When bond scission in CHCCHCHC* giving CCHCHC* and CH* on C49-TiSi2(021) terminated by Si atoms (lattice constants a < c < b) is calculated with RPBE//rev-vdW-DF2 (remark: the barrier may be too low, as DFT didn't follow the whole path), the activation barrier from the adsorbed reactant is 1.51 eV. We ran r²SCAN on NiSi (nickel monosilicide) in Pnma (isostructural with MnP, axes chosen so that b < a < c, pulled parallel to [110], only the axial stress nonzero) and found that its Young's modulus (at small strain) is 309 GPa.